{"formula": "Ru_5 cluster on the clean m-WO₃(001) surface", "case": "energetically best arrangement flat on the substrate", "xc": "r2SCAN+rVV10", "remark": "an atom lies within the surface; the flat form isn't level", "minimum Ru–Ru distance within the cluster [angstrom]": 2.24, "shortest distance to a surface O atom [angstrom]": 1.96, "sum of the Bader charges of the cluster atoms [e]": 2.04, "sum of the Hirshfeld spin moments of the cluster atoms [μB]": 2.0, "adhesion energy of the cluster to the support, without cluster relaxation energy (positive = attractive) [eV]": 7.88}